First-principles data

- Au2ClCs2I5 (I4mm): DFT (PBEsol) energy of formation -0.94 eV per atom
- Co9Ta2Ti (Cmmm): PET-OMat-S (machine-learned potential) energy of formation -0.25 eV per atom
- sillimanite (Al2SiO5) (Pnma): r2SCAN meta-GGA energy of formation -3.26 eV per atom [lab value: formation enthalpy -2586.1 kJ/mol, or -3.3504 eV/atom (sillimanite, 298.15 K)]
- orthorhombic GeSe, 2D sheet, 1 layer: DFT-LDA energy of formation -0.13 eV per atom
- HfN2Zr (P-3m1): DFT (PBEsol) energy of formation -1.98 eV per atom
- CIn2S (R3m): DFT (PBE) energy of formation 0.23 eV per atom
- InTi (Imma): SevenNet-0 (machine-learned potential) energy of formation -0.10 eV per atom
- orthorhombic B2Os (Pmmn): DFT (PBEsol) energy of formation -0.23 eV per atom
- AlAs4GaIn2 (Cm): PET-OMAD-S (machine-learned potential) energy of formation -0.26 eV per atom
- GaHf2 (I4/mcm): DFT (PBE) energy of formation -0.40 eV per atom
- O7Pb2Rb2Sn2 (P-3): MACE-MPA-0 (machine-learned potential) energy of formation -1.58 eV per atom
- BrCY (C2/m), 2D sheet, 1 layer: PBE+D3(BJ) energy of formation -1.25 eV per atom
- AsClGa2 (Pmn21): r2SCAN+D3(BJ) (remark: doubtful: it includes the strain energy of another functional's geometry) energy of formation -0.51 eV per atom
- Bi4Br3ISe4 (Pm): PET-OMAD-S (machine-learned potential) energy of formation -0.58 eV per atom
- Cd3Os4Si3 (C2/m): DFT (PBEsol) energy of formation 0.06 eV per atom
- Mo2ReSe8W (Pmm2): PBE+D3(BJ) energy of formation -0.51 eV per atom
- MnFe2 (P-3m1): MACE-MPA-0 (machine-learned potential) energy of formation 0.05 eV per atom
- Ag3AuHg4Te4I4 (Pm): DFT (PBEsol) energy of formation -0.21 eV per atom
- Hf2InO6Tl (Amm2): DFT (PBEsol) (remark: doubtful) energy of formation -2.37 eV per atom
- CsFKO3P (Pnma): DFT (PBEsol) energy of formation -2.47 eV per atom
- WC-type CCr (P-6m2): DFT (PBEsol) energy of formation -0.14 eV per atom
- IrRu (R-3m): DFT (PBEsol) energy of formation -0.01 eV per atom
- Hf2S8TiZr (P2/m): PBE+rVV10L (remark: doubtful: it includes the strain energy of another functional's geometry) energy of formation -1.55 eV per atom
- NNbTa (P3m1): SevenNet-0 (machine-learned potential) energy of formation -0.83 eV per atom
- BaSi4Sr (C2221): PET-MAD-S 1.6 (machine-learned potential) energy of formation -0.43 eV per atom
- Al2CoRu (P4/mmm): DFT (PBE) (remark: doubtful: it includes the strain energy of another functional's geometry) energy of formation -0.61 eV per atom
- GeSSe (I212121): DFT (PBEsol) energy of formation -0.28 eV per atom
- orthorhombic GeS (Pnma), sheet, 1 layer: rev-vdW-DF2 energy of formation -0.25 eV per atom
- CdO4Zn3 (P-43m): DFT (PBE) energy of formation -1.30 eV per atom
- Al3As2P (P3m1): r2SCAN meta-GGA (remark: doubtful: it includes the strain energy of another functional's geometry) energy of formation -0.67 eV per atom
- Ga2SeTe (P3m1): DFT-LDA (remark: doubtful: it includes the strain energy of another functional's geometry) energy of formation -0.38 eV per atom
- Ge3Pt6Si (C2/m): PET-OMat-S (machine-learned potential) energy of formation -0.48 eV per atom